## trigonal Sn₃Ge₁₂Pb in P3m1
HSE06 results
remark: doubtful: it includes the strain energy of another functional's geometry
E_form: 0.10 eV atom⁻¹

## tetragonal Hf₂PdAs₄ (hafnium palladium arsenide) in P-4m2
RPA@r2SCAN results
E_form: -0.69 eV atom⁻¹